Within DFT (r2SCAN), the (010) surface of TiMo2NbC4 [C2/m] (6.1 Å film) is found to have a density of states within about 0.2 eV of the Fermi energy of 0.555 states/eV per atom.

A slab cut parallel to the (101) plane of Ta₃B₂ (~9 Å thick, outermost Ta replaced by Nb) was studied in DFT (PBEsol), where its density of states within about 0.2 eV of the Fermi energy equals 0.489 states/eV per atom.